First-principles data

With B2GP-PLYP-D3(BJ)//ωB97X-D3(BJ), we obtain for the gas-phase dissociative ionization e⁻ + Et2O → CH3CH2OCH2CH2⁺ (rearranged) + H + 2 e⁻ (parent molecule: diethyl ether) (remark: this method's mean absolute error is over its lab check's limit) a thermodynamic energy threshold E_thr at 0 K of 10.00 eV.

Calculations on the gas-phase dissociative electron attachment e⁻ + GeCl2(OEt) → GeCl(OEt) + Cl⁻ with B2GP-PLYP-D3(BJ)//ωB97X-D3(BJ) (remark: not checked against measurements) yield a thermodynamic energy threshold E_thr at 0 K of -1.70 eV.

With CCSD(T)//ωB97X-D3(BJ), we obtain for the gas-phase dissociative electron attachment e⁻ + nPrCHO → nPr + HCO⁻ (parent molecule: butanal) (remark: not checked against measurements) a thermodynamic energy threshold E_thr at 0 K of 3.22 eV.

With ωB97M-V//ωB97X-D3(BJ), we obtain for the W(CO)₅⁺ + NH₃ + 2e⁻ channel in electron ionization of gas-phase W(CO)₅(NH₃) (remark: not checked against measurements; far from the other functionals) a thermodynamic energy threshold E_thr at 0 K of 9.29 eV.

Calculations on the gas-phase dissociative electron attachment e⁻ + SeH(NHMe) → SeH + NHMe⁻ with ωB97M-V//ωB97X-D3(BJ) (remark: not checked against measurements) yield a thermodynamic energy threshold E_thr at 0 K of 1.77 eV.

With PBE0-D3(BJ)//ωB97X-D3(BJ), we obtain for the gas-phase dissociative ionization e⁻ + GeMe2Cl → GeMeCl + CH3⁺ + 2 e⁻ (remark: not checked against measurements) a thermodynamic energy threshold E_thr at 0 K of 11.76 eV.

With r2SCAN-D4//ωB97X-D3(BJ), we obtain for the gas-phase dissociative ionization e⁻ + Ni(CO)3(NCMe) → Ni(CO)2(NCMe)⁺ + CO + 2 e⁻ (NCMe: acetonitrile) (remark: not checked against measurements; the double hybrid and the other functionals disagree) a thermodynamic energy threshold E_thr at 0 K of 8.47 eV.

Calculations on the gas-phase dissociative ionization e⁻ + B(OEt) → B⁺ + OEt + 2 e⁻ with CCSD(T)//ωB97X-D3(BJ) (remark: not checked against measurements; a structure keeps a stray imaginary mode) yield a thermodynamic energy threshold E_thr at 0 K of 14.43 eV.

Calculations on the gas-phase ion-pair formation e⁻ + MgCpBr → MgBr⁺ + Cp⁻ + e⁻ with ωB97M-V//ωB97X-D3(BJ) (remark: not checked against measurements) yield a thermodynamic energy threshold E_thr at 0 K of 9.37 eV.

Calculations on the gas-phase EI fragmentation TeI₄ + e⁻ → [TeI₃]⁺ + I + 2e⁻ with ωB97M-V//ωB97X-D3(BJ) (remark: not checked against measurements) yield a thermodynamic energy threshold E_thr at 0 K of 8.22 eV.

With ωB97M-V//ωB97X-D3(BJ), we obtain for the gas-phase dissociative electron attachment e⁻ + InMe(dmp) → InMe + dmp⁻ (dmp: 3-dimethylaminopropyl) (remark: not checked against measurements) a thermodynamic energy threshold E_thr at 0 K of 1.51 eV.

Calculations on the gas-phase dissociative electron attachment e⁻ + W(SiMe3)F5 → WF5 + SiMe3⁻ with B2GP-PLYP-D3(BJ)//ωB97X-D3(BJ) (remark: not checked against measurements) yield a thermodynamic energy threshold E_thr at 0 K of 1.29 eV.